DFT results

Crystal; Symmetry; Case; Method; Remark; Result; measured
Li₂Sn₂C₃; R3m, rhombohedral; -; PBE; -; N(E) within ~0.2 eV of EF 0.328 states/eV per atom; -
Sc₂VS₄Cl₂; I4/mmm, tetragonal; -; LAK; -; net magnetic moment μ 0.11 Bohr magnetons per atom; -
Sc₂Sb₂Se₃Te₃; -; 2D sheet; PBE; doubtful; IP 5.48 eV; -
CdHgZn₂Se₄; P3m1, trigonal; -; Stillinger-Weber (force field); -; "Voigt–Reuss–Hill shear modulus 26.54 GPa; polycrystalline Young's modulus (Hill) 69.35 GPa; C11 106.3 GPa; C12 45.22 GPa; C13 36.84 GPa; C33 90.70 GPa"; -
Pb₅S₂Se₃; R3̄m, rhombohedral; -; PET-OMat-S (machine-learned potential); -; softest optical mode frequency at q = 0 (negative if unstable) 26.99 cm⁻¹; -
CoNiGeS4; Cm; -; MACE-MPA-0 (machine-learned potential); -; formation energy from the elements -0.30 eV/atom; -
diamond (C); -; -; HSE06; -; calculated min. direct gap 7.065 eV; smallest direct gap 7.3 eV (diamond)
TiVN₂; Pmm2, orthorhombic; -; LDA (VWN); -; calculated bandgap 0.00 eV; -
MoS₂; -; 2D sheet; PBE+SOC; doubtful: the result may have an error that comes from the set-up or the analysis; me* 0.46 mₑ; -
Li2Co3Ni3C2; P-4m2; -; PET-OMat-S (machine-learned potential); -; C44 53.37 GPa; -
YScSi₂O₇; C2, monoclinic; (001)-plane biaxial strain: +1.2%; PBEsol; doubtful; hole eff. mass (directional harmonic avg.) 2.219 mₑ; -
Pb₂HfTiO₆; Amm2, orthorhombic; -; SevenNet-l3i5 (machine-learned potential); -; "Voigt–Reuss–Hill shear modulus 41.83 GPa; polycrystalline Young's modulus (Hill) 111.7 GPa; Poisson's ratio νH in the Hill approximation 0.335; isotropic aggregate VP 4.389 km/s; vt (polycrystal) 2.184 km/s; elastic-constant Debye temperature TD 303.1 K"; -
GeMoCSn; R3m, rhombohedral; in the unit cell of GeVCSn; LDA; -; "N(E) within ~0.2 eV of EF 0.767 states/eV per atom; mean magnitude of the group velocity on the Fermi surface 4.133 10⁵ m/s"; -
TaGe; P6₃/mmc, hexagonal; -; PBE; -; volume 22.2 Å3/atom; -
hexagonal Na₃Sb; P6₃/mmc, hexagonal; (0001)-plane biaxial strain: +0.8%; RPBE; -; "ΔE vs. the undeformed cell 0.201 meV per atom; average in-plane stress (σxx + σyy)/2 (tensile > 0) 0.395 GPa"; -
ZnSiN₂; R3m, rhombohedral; -; GW (G0W0 from PBEsol); -; calculated bandgap 1.79 eV; -
Ta₃MoO₆; R3, rhombohedral; -; LDA; -; N(E) within ~0.2 eV of EF 0.537 states/eV per atom; -
t-ZrO₂; -; +2.4% uniaxial deformation along [110]; GW (G0W0 from PBE); -; calculated bandgap 5.28 eV; unstrained ZrO2 (tetragonal, P42/nmc): band gap 5.8 eV
TiNiAl; P3m1, trigonal; -; PBE; -; formation energy from the elements -0.21 eV/atom; -
HfZrGe₂O₈; Pmmm, orthorhombic; (001)-plane biaxial strain: +2%; PET-OMAD-S+D3(BJ) (machine-learned potential); -; "ΔE vs. the undeformed cell 14.70 meV per atom; average in-plane stress (σxx + σyy)/2 (tensile > 0) 10.27 GPa"; -
LuVAg; Fmm2, orthorhombic; -; PBEsol; -; formation energy from the elements 0.20 eV/atom; -
TaV₃Pd₂C; Fd3̄m, cubic; -; PBE; -; largest atomic spin magnetic moment 0.000 μB; -
TiNbRu₂; P4/mmm, tetragonal; -; PBE; -; "N(E) within ~0.2 eV of EF 0.757 states/eV per atom; mean magnitude of the group velocity on the Fermi surface 3.505 10⁵ m/s"; -
ZnO; -; -; LDA; -; me* 0.15 mₑ; electron mass 0.27 m_e (mean value)